Calculated properties

| Crystal | Case | Theory | Remark | C 1s core ionization energy (relative to the vacuum level of the surface with no adsorbate, calibrated using one experimental peak) [eV] |
|---|---|---|---|---|
| amorphous SiO2 bearing 4.1 silicon-bound CH3 groups per square nanometer | surface C atom (bonded to 2 H, and to N of the adsorbate; 0.9 Å above the adsorbate-free surface's top heavy atom) beside reacted atomic N (turned into CH3N (with CH3 from the slab, on Si)), adsorption density 0.69 nm⁻² | HSE06 ΔSCF on r2SCAN+rVV10 geometries | its lab check passed, but had no case like this; one small patch, and a learned potential made the glass; other products may be lower; about the mean of a spin-split line | 290.21 |